DFT-HSE06 predicts that Nb incorporated on the Hf sublattice (NbHf) in baddeleyite-type hafnia (total magnetization (μB): 1 for q = 0, 2 for q = -1) (remark: the host also self-traps holes; such values missed their lab check) has an emission linewidth at 0 K for hole capture by the -1 charge state of 0.55 eV.

HISS gives B on Ga's site next to a vacancy of Ga in wurtzite GaN (space group P63mc) (net spin 2 μB at charge -1 and 1 μB at charge -2) (remark: such values missed their lab check) a spectral width of the emission at T = 0 K (e⁻ capture, initial q = -1) of 0.45 eV and an emission linewidth at 0 K for hole capture by the -2 charge state of 0.43 eV.